HSE06 hybrid DFT gives SrCaB5O9Cl·H2O [P1] a calculated minimum direct band gap of 7.27 eV, a D_calc of 3.00 g/cm3 and an energy relative to competing phases of 5 meV/atom.
HSE06 hybrid DFT predicts that Tl4SiS4 [Cc] has a calculated minimum direct band gap of 2.68 eV and a calculated fundamental gap including spin–orbit effects of 2.19 eV. As measured, Tl4SiS4 (phase not stated) has a band gap of 2.2 eV.
HSE06 hybrid DFT gives Sr2SnS4 [Ama2] a calculated minimum direct band gap of 3.62 eV and a calculated fundamental gap including spin–orbit effects of 3.58 eV.
HSE06 hybrid DFT predicts that Sr3CaCl4F4 [P4mm] has a calculated minimum direct band gap of 7.17 eV, a calculated fundamental gap including spin–orbit effects of 7.12 eV, a D_calc of 3.72 g/cm3 and an energy relative to competing phases of 12 meV/atom.